CO2-III [Cmce] by HSE06+D3 => theoretical Eg^dir 8.759 eV, directionally averaged hole effective mass (harmonic mean) 2.993 m_e
In2Ga4SeS5 [Cm], +3.6% shear strain between [010] and [100] by evGW@r2SCAN => theoretical Eg^dir 2.489 eV
CuGaTi2O6 [R3], -3.6% biaxial strain in the (10-10) plane, other dimensions held by PBEsol => theoretical Eg^dir 1.056 eV
MgLi2SiTe4 [I-42m] by HSEsol => theoretical Eg^dir 2.205 eV, median of the optical transition energies 5.868 eV
Ba2CaMgCd2Bi2As2 [Cm] by HSE06 => theoretical Eg^dir 0.681 eV
SnGeBi4Se8 [R3m] by r²SCAN => theoretical Eg^dir 1.054 eV
C7H10Se5 [P1] by evGW@r2SCAN => theoretical Eg^dir 4.043 eV
NaLi2AcP2 [P-3m1] by HSE06 => theoretical Eg^dir 1.866 eV
Al4SnGeTe2 [I-4] by LDA => theoretical Eg^dir 0.887 eV
Ga2F3 [C2/m] by PBEsol => theoretical Eg^dir 2.699 eV
BaGe3Te4 [Pm], ε_biax = +0.75% in the (100) plane by B3LYP => theoretical Eg^dir 1.443 eV
C10H16N2O8Pd [P1], at 0.5 gigapascals by r2SCANh => theoretical Eg^dir 3.845 eV
Rb2MgBr2Cl2 [I4/mmm] by DD-RSH-CAM => theoretical Eg^dir 7.603 eV
MoCl6 [P-31m], at 1 gigapascals by RS-DDH => theoretical Eg^dir 2.026 eV
Ba2TlNbO6 [R-3], uniaxially strained by -0.8% along [0001] by TASK => theoretical Eg^dir 3.236 eV
GeSn2S3Se3 [R3] by HSE06 => theoretical Eg^dir 1.666 eV